Simulation summary

clean p(2×2)-reconstructed Si(100) surface with asymmetric (buckled) dimers after uptake of 1.7 F atoms/nm², reaction F(g) → F(surface), A = 1.18 nm² per surface cell by RPBE//r2SCAN+rVV10 (remark: r2SCAN+rVV10 missed its lab check on metals) -> average reaction energy from zero to this coverage -5.35 eV